Calculated properties

Within vdW-DF-cx, a B dopant on a Si site in Cu$_{2}$MnSe$_{4}$Si in I$\bar{4}$2m (1 in 4) is found to have a calculated widest DOS gap near the Fermi level E$_{F}$ of 0.344 eV and a calculated occupied-unoccupied gap of 0.000 eV.